compound  system  functional  remark  trap energy ET − EV for the 0/-1 transition, with respect to the In₀.₅Ga₀.₅As valence band [eV]  E_CBM(In₀.₅Ga₀.₅As) − ε(0/-1) [eV]  ε(0/-1) − E_VBM, a-Al₂O₃ [eV]  Ec − E(0/-1), amorphous Al₂O₃ [eV]  trap energy ET − EV for the -1/-2 transition, with respect to the In₀.₅Ga₀.₅As valence band [eV]  E_CBM(In₀.₅Ga₀.₅As) − ε(-1/-2) [eV]
missing In atom near the interface of an Al₂O₃ film on In₀.₅Ga₀.₅As(110)  7.0 Å from interface 2 on the In₀.₅Ga₀.₅As side, lower In₀.₅Ga₀.₅As (110) abutting Al₂O₃, 4×As coordination  HSE06  one site in one model; a metastable level; this method missed its lab check  0.27  0.25  3.62  1.82  0.42  0.10